DFT results

Formula, Space group, Case, Method, Result
Zr₅Mo₂Ge₂C₆, P6₃/mmc, -, r2SCAN, average volume per atom 13.7 Å^3/atom
VMnB₈, P2₁2₁2, -, r2SCAN, mass per unit volume 4.30 g/cm3; energy relative to the most stable decomposition products 54 meV per atom; atomisation energy per atom 6.01 eV atom⁻¹; density of states at the Fermi level 0.16 per eV per atom
ZrTaOs₂, Fm3̄m, compare: mixture, BEEF-vdW, BEEF-vdW formation energy -0.383 eV atom⁻¹; formation energy uncertainty from the BEEF-vdW ensemble 0.077 eV atom⁻¹; ensemble spread of the energy of decomposition into competing phases 15 meV per atom; fraction of the ensemble in which it is lower in energy than the mixture of competing phases 0.00 %
Rb₁₃K₄CuC₁₈O₁₈N₁₈, C2, -, r2SCAN, mass per unit volume 3.04 g/cm3; energy relative to the most stable decomposition products 21 meV per atom; atomisation energy per atom 5.10 eV atom⁻¹
ordered In₀.₅Ga₀.₅Te, P3̄m1, -, r2SCAN+rVV10, average volume per atom 33.2 Å^3/atom
La₆Cu₅Sb₈(112), I4̄, -, PBEsol, specific surface energy 1.03 J m⁻²
niobium oxide arsenate, P1̄, -, r2SCAN, elastic shear modulus 96 GPa; Young's modulus 238 GPa
Sr2PtO3, Pmm2, -, HSE06, computed direct band gap 1.91 eV; computed band gap including spin-orbit coupling 1.73 eV